Computed values

r²SCAN ΔSCF on r²SCAN+rVV10 geometries gives an F atom (bonded to Si of the surface) of reacted XeF2 (split into FHOXe (with OH from the slab, with no bond to the surface) and F (on Si)) on α-cristobalite SiO₂(101) surface with 4.9 single silanol groups per nm² (coverage 0.61 × 10¹⁴ cm⁻²) (remark: not checked against measurements; other products may be lower) a F 1s core-electron binding energy shift (ΔCEBE) relative to F bound to Xe in an isolated XeF₂ molecule of 1.15 eV, a F 1s binding-energy shift excluding final-state relaxation, relative to F bound to Xe in gaseous XeF₂ of 0.77 eV and a core-hole screening part of the F 1s CLS relative to F bonded to Xe in an isolated XeF₂ molecule of 0.38 eV.
PBEsol ΔSCF on r²SCAN+rVV10 geometries predicts that an F atom (bonded to C; one of 2 alike) of intact adsorbed CF3COOH on Al₂O₃(0001) (α phase, clean surface) (coverage 0.73 × 10¹⁴ cm⁻²) (remark: not checked against measurements; at best metastable, as a reacted form is lower; a bond of the surface opens) has a F 1s core-electron binding energy shift (ΔCEBE) relative to F bound to C in an isolated CF₃COOH molecule of -0.84 eV.